Simulation summary

compound & symmetry & case & theory & electron affinity [eV] & lab value \\
\hline
monoclinic In2 O3 & C2/m & (100) face, 5.8 Å thick film & PW91 & 5.52 & In2 O3 (Ia-3): electron affinity 4.5 eV \\
trigonal Cd2 Mg1 O3 & P3m1 & (11$\bar{2}$0) face, 7.0 Å thick film & DFT-HSE06 & 4.15 & - \\
B1 ZnO & - & (001) face, 6.4 Å thick film & DFT-PBEsol & 4.38 & ZnO (P63mc): electron affinity 4.35 eV (approximate) \\
Bi2O2S & I4/mmm & (100) surface, 7.6 Å film & HSE06@PBE & 3.05 & - \\
trigonal Ge3 S1 Se1 Te1 & P3m1 & (11$\bar{2}$0) face, 4.0 Å thick film & DFT-HSE06 & 3.64 & - \\
RuS2 & Pnnm & (001) surface, 9.0 Å film & DFT-PBE & 4.88 & - \\
Cd1 Mg1 S2 & - & film, in (11$\bar{2}$0) orientation,, ~8 Å thick ({110} of the parent cubic lattice) & DFT-r2SCAN & 3.63 & - \\
C1 O4 Si1 & - & film, in (010) orientation,, ~8 Å thick, indexed on the ordered crystal's axes & DFT-PBE & 2.94 & - \\